Computed values

## β-Ga2O3(010) hydroxylated to 5.8 terminal OH and 5.8 bridging OH per nm², etch step *Ga + *OH + HF(g) + HF(g) → *Ga-F + HF(g) + H2O(g) (HF turning OH into H2O, with a second HF as the proton's relay), 1.37 nm² cell
RPBE//r²SCAN+rVV10 results
remark: not checked against measurements
co-adsorption energy of the two reactant molecules (negative if bound): -0.84 eV
ΣE(isolated products) − ΣE(isolated reactants): 0.02 eV
ΔE_rxn (separated reactants → separated products, best site found): -0.50 eV
energy of the adsorbed products relative to the separated reactants: -1.09 eV

## rutile SnO2, point defect As_Sn, charge +1
PBEsol (partly with r²SCAN force constants) + T-matrix results
remark: not checked against measurements; the defect's scattering is probably a little low; a charged defect's resonance can depend on the cell's size
lowest frequency of resonant phonon scattering, identified from phase shifts, sharp or broad: 4.5 THz

## GaAs(110), with one OH on each top Ga and one H on each top As, recoil ejection of Ga(OH) from the surface, kick along the outward normal to the group Ga(OH) as a whole, which has 3 Ga-As bonds to the surface and whose Ga lies 1.94 Å below the highest atom, 1.35 nm² cell at 0 K, one trajectory after a recoil of 6.641 eV
r²SCAN molecular dynamics results
remark: may be off, as the trajectory didn't conserve energy well
magnetisation integrated within the Ga(OH) group's atomic spheres at t = 167.8 fs: 0.00 Bohr magnetons
magnetisation integrated within the Ga(OH) group's atomic spheres at t = 232.3 fs: 0.00 Bohr magnetons

## monolayer Al2Se2Te in the α-In2Se3 structure with atomic sequence Se–Al–Se–Al–Te from bottom to top, the polar form is the one with its fourfold metal below, uniform polarization reversal at fixed lattice, starting with the fourfold metal below and sixfold above, s is the path length over all atoms
r²SCAN+rVV10 results
remark: not checked against measurements
height of the middle anion above the metals' mean at s = 0.34 Å: 0.38 Å
height of the middle anion above the metals' mean at s = 0.69 Å: 0.35 Å
height of the middle anion above the metals' mean at s = 1.03 Å: 0.31 Å
height of the middle anion above the metals' mean at s = 1.38 Å: 0.25 Å
height of the middle anion above the metals' mean at s = 1.84 Å: 0.15 Å
height of the middle anion above the metals' mean at s = 2.17 Å: 0.07 Å

## InGaZnO4 [P2/m], Sn on Ga's site next to interstitial F, with its cations ordered, net spin 1 μB at charge +1 and 0 μB at charge 0
HISS results
remark: one vibration describes it poorly; from an extrapolated curve; such values missed their lab check
Huang–Rhys factor S for relaxation in charge state +1 from the geometry of charge state 0: 60

## polar orthorhombic (Pca21) HfO2 with Al on 3.12% of the cation sites and H on 1.56% of the anion sites, stress-free, one quasi-random Hf31AlO63H cell
DFT-HSE06 results
remark: not checked against measurements
mean optical dielectric constant: 4.40

## reaction Rh(acac)(cod)* → Rh(cyclo[CCH2CH2CHCHCH2CH2CH])(acac)* + H* on Rh(211) precovered with 7.9 NH per nm², 1.78 nm² cell, acac: acetylacetonate, cod: 1,5-cyclooctadiene
harmonic transition-state theory on rev-vdW-DF2 results
remark: this method missed its lab check on clean surfaces' barriers; the surface itself rearranges; the layer rearranges into a higher form than its reference, and a lower one may exist; any barrier to entering the layer is left out; may be too fast, as any rise to the separated fragments isn't counted
log10 of the reactive sticking coefficient at 300 °C, neglecting site blocking by the layer: -4.4

## hydroxylated monoclinic HfO2(-111), with 2.3 terminal OH and 2.3 bridging OH per nm², recoil ejection of Hf from the surface, kick along the outward normal to the Hf atom, which has 6 Hf-O bonds to the surface and lies 2.28 Å below the highest atom, 1.31 nm² cell at 0 K, one trajectory after a recoil of 22.24 eV
r²SCAN molecular dynamics results
remark: may be off, as the trajectory didn't conserve energy well
ΔE_pot at 11.8 fs: 2.10 eV
ΔE_pot at 22.3 fs: 4.71 eV
ΔE_pot at 34.3 fs: 7.22 eV
ΔE_pot at 49.3 fs: 9.00 eV
ΔE_pot at 65.8 fs: 11.23 eV
ΔE_pot at 85.3 fs: 13.09 eV

## amorphous Ta2O5 with a surface OH density of 4.7 nm⁻², Si atom (in ClH2Si; bonded to 2 H and Cl, and to O of the surface) of reacted SiH2Cl2 (split into ClH2Si (on O) and Cl (on Ta)), coverage 0.79 per nm²
PBEsol ΔSCF on r²SCAN+rVV10 geometries results
remark: its lab check passed, but had no case like this; one small patch, and a learned potential made the glass; the surface is metastable, as it has a lower form; other products may be lower
binding energy E_b of the silicon 2p3/2 level with respect to the vacuum level of the surface without adsorbates (calibrated to one measured line): 106.58 eV

## amorphous Ga-Zn oxide (Ga:Zn = 2:1), O atom (bonded to 2 Ga; to 2 Ga and 1 Zn without the defect; 1.60 Å from the defect) at interstitial H (charge +1; as a hydroxyl; nearest metals Ga at 2.3 Å, Ga at 2.5 Å, Ga at 2.5 Å, Ga at 2.7 Å and Zn at 2.8 Å)
LAK on r²SCAN geometries results
remark: such values missed their lab check; a learned potential made the glass; includes a lasting rearrangement of the glass; the sign means little, as η is near 1
NQCC C_Q for ¹⁷O: 3.46 MHz

## perovskite BaTiO3 with 1 K for Ba and 1 Ta for Ti in 8 formula units, one quasi-random cell, stress-free, space group Cm, pseudocubic axes a ≤ b ≤ c
r²SCAN+rVV10 results
remark: this method missed its lab check; the cell is polar, so this may be a frozen ferroelectric's response
a-axis soft-mode frequency: 174 cm-1
wavenumber of the soft transverse optical phonon polarised along b: 174 cm-1
soft-mode frequency ω_s in the c direction: 180 cm-1
soft-mode share of the a-axis lattice permittivity: 0.19
fraction of the b-axis ionic permittivity due to the soft mode: 0.19
fractional soft-mode contribution to ε_ion along c: 0.16

## gaseous IrCp(CO)(N2), name: carbonyl(cyclopentadienyl)(dinitrogen)iridium
G0W0@ωB97X-D3(BJ)//ωB97X-D3(BJ) results
remark: not checked against measurements
binding energy of occupied level 13 counted down from the HOMO, degenerate levels counted once: 16.2 eV
binding energy of occupied level 14 counted down from the HOMO, degenerate levels counted once: 18.1 eV
binding energy of occupied level 15 counted down from the HOMO, degenerate levels counted once: 18.4 eV
binding energy of occupied level 16 counted down from the HOMO, degenerate levels counted once: 18.5 eV
binding energy of occupied level 17 counted down from the HOMO, degenerate levels counted once: 18.5 eV
binding energy of occupied level 18 counted down from the HOMO, degenerate levels counted once: 20.2 eV